DFT results

## TiSnS4 (P-3m1), Bi substituting for S (next to 3 Ti), under -1.2% of biaxial strain in the (0001) plane, 1 in 16
PBE results
remark: doubtful
total spin moment per cell: 0.001 μB
max. atomic spin moment ms: 0.000 μB

## TiBeCTe (R3m), (112̄0) slab, 10.0 Å thick film
PBE results
remark: doubtful: the cells may differ in a second way, such as a distortion that only some of them made, so their differences needn't come from the stated change
E_vac − E_VBM: 4.45 eV

## ScHO2 (Cmc21), N substituting for O (3-fold site), 6.25% N
r2SCAN+D3(BJ) results
total spin moment per cell: 1 μB

## corundum-type indium(III) oxide (R3̄c), substitutional Hg on the In site (Hg(In)), 1 of 12 replaced
PBE+D3(BJ) results
total spin moment per cell: 1 μB
max. atomic spin moment ms: 0.138 μB

## Pb₂Pd (I4/mcm), neutral Pb vacancy defect (v(Pb)), supercell size: 24 atoms, chemical potential limit: Pb-rich
PBEsol results
formation energy E_f: 1.07 eV

## AlGa₅P₃N₃ (Cm)
PBEsol+D3 results
remark: doubtful: it includes the strain energy of another functional's geometry
heat of formation: -0.41 eV per atom

## Zn3WN4 (Pmn21)
PBEsol results
conduction-band effective mass: 0.79 m0

## InS (indium monosulfide) (R3m)
HSE06@PBE results
calculated width of the largest electronic gap close to EF: 1.456 eV
calculated electronic gap between occupied and empty levels: 1.456 eV
experiment: InS (orthorhombic, Pnnm): band gap 1.9 eV